First-principles data

hydroxylated monoclinic HfO2(-111), with 2.3 terminal OH and 2.3 bridging OH per nm², Si atom (in I3Si; bonded to 3 I, and to O of the surface) of reacted SiI4 (split into I3Si (on Hf and O) and I (on Hf)), coverage 0.76 per nm² by r²SCAN+rVV10 (remark: other products may be lower) => minimum bond distance r$_{min}$(Si–I) 2.42 Å, max. Si-I bond distance 2.46 Å, adsorbate–substrate bond distance d(Si–O) 1.60 Å, z − z(top heavy atom of the adsorbate-free surface) 1.0 Å